Computed values

La₂Bi in #139; r²SCAN+rVV10; theoretical density 7.96 g/cm^3
TiTaC in #156; DFT (r2SCAN); theoretical density 9.93 g/cm^3
La₂Pd₂Pt₄P in #139; DFT (r2SCAN); theoretical density 12.7 g/cm^3
CoIrTe₆ in #148; DFT (r2SCAN) (remark: elastically unstable); theoretical density 8.69 g/cm^3